Simulation summary

Within DFT-PBEsol, Pt2CoFeO6 (Cmmm, no. 65) (remark: doubtful) is found to have a mixing energy relative to CoPtO3 and FePtO3 in the Cmmm structure of -26.29 meV per atom.